Calculated properties

Within r2SCAN, the B-for-Si substitution in layer 2 of a-Ti0.50Si0.50/Si interface sample 16 (site 2, NN: 1 Ti + 3 Si) is found to have a dopant-induced volume change ΔV of -12.9 Å3, a residual energy following removal of the dopant impurity of 0.00025 eV and an abs(ΔV) remaining after removal of the dopant of 0.32 Å3.
the Al-doped a-Ti0.50Si0.50/Si contact (sample 20, dopant on Si site 2 in plane 5, with 4 Si neighbors) was studied in r2SCAN, where its dopant-induced volume change ΔV equals 2.35 Å3, its residual energy following removal of the dopant impurity equals 0.00045 eV and its abs(ΔV) remaining after removal of the dopant equals 0.20 Å3.
Within r2SCAN, Sb for Si in plane 1 (site 5, with 4 Ti and 2 Si as neighbours) at a contact of amorphous Ti0.50(Si,Ge)0.50 on Si0.5Ge0.5, wide sample 4 is found to have a dopant-induced volume change ΔV of 12.4 Å3, a residual energy following removal of the dopant impurity of 0.0019 eV and an abs(ΔV) remaining after removal of the dopant of 0.067 Å3.